Calculated properties

## Co$_2$AlSi, (110)-oriented slab, roughly 8 angstroms thick, using the ordered phase's crystallographic axes
HISS results
calculated VBM–CBM gap: 0.00 eV